{"formula": "Al", "sg": "Fm-3m", "case": "W-N pair (W on Al's site and interstitial N), 108-site supercell, 3.50 Å apart, sharing 2 host neighbours, N beside 4 Al", "xc": "PBEsol on rescaled r²SCAN geometries", "remark": "not checked against measurements; the interaction reaches far, so further shells and periodic images may matter; may not be converged with the k-mesh", "Eb (positive if bound) [eV]": -0.107}
{"formula": "Co (cobalt)", "sg": "Fm-3m", "case": "interstitial N paired with Mn substituting for Co, 108-atom host supercell", "xc": "DFT-r2SCAN", "remark": "not checked against measurements; r2SCAN overstates cobalt's moment; the functionals find different magnetic states", "binding energy Eb in the most energetically favorable arrangement identified (positive values indicate attraction) [eV]": 0.325}
{"formula": "one V atom on free-standing monolayer 1H-MoTe2 with one Te vacancy in the upper face", "xc": "RPBE on r²SCAN+rVV10 geometries", "remark": "the same calculation in r2SCAN+rVV10 missed its lab check", "binding strength at the deepest site, measured from the isolated atom (positive if bound) [eV]": 4.00, "relative energy of the deepest site (zero: adatom on pristine sheet) [eV]": -2.53}
{"formula": "Ru (ruthenium metal)", "sg": "P63/mmc", "case": "interstitial-substitutional O-S pair (S on the Ru site), supercell: 96 sites, separation: 2.07 Å, shared host neighbors: none, Ru neighbors of O: 3", "xc": "RPBE on rescaled r²SCAN geometries", "remark": "not checked against measurements; the interaction reaches far, so further shells and periodic images may matter", "Eb (positive if bound) [eV]": 1.266}